formula, symmetry, system, method, E_f [eV]
cubic ordered Mg0.75Cd0.25Te, "P-43m, no. 215", "neutral Vac_Cd, Cd-rich", r²SCAN+rVV10, 3.47